First-principles data

1. wurtzite aluminum nitride [#186], Ir incorporated on the Al sublattice (IrAl), charge -2, spin 1, about C3v symmetry, nucleus: Ir with 4 N at 2.03 to 2.25 Å, part of the defect and with the most spin: DD-PBE0 on HSE06 geometries (remark: transition-metal guests' couplings missed their lab check; the orbital term is left out, and may be large; the isotropic part lacks core polarization) axial ¹⁹³Ir hyperfine coupling b (A∥ = a + 2b) -4.55 MHz
2. amorphous Ga-Zn oxide (Ga:Zn = 2:1), Ga atom (bonded to 4 O; to 5 O without the defect; 2.59 Å from the defect) at an O vacancy (charge +2; the missing O was bonded to 3 Ga; nearest metals Ga at 2.1 Å, Ga at 2.1 Å, Ga at 2.6 Å, Ga at 2.8 Å and Zn at 2.9 Å): LAK on r²SCAN geometries (remark: such values missed their lab check; a learned potential made the glass) quadrupole coupling C_Q of ⁷¹Ga 14.2 MHz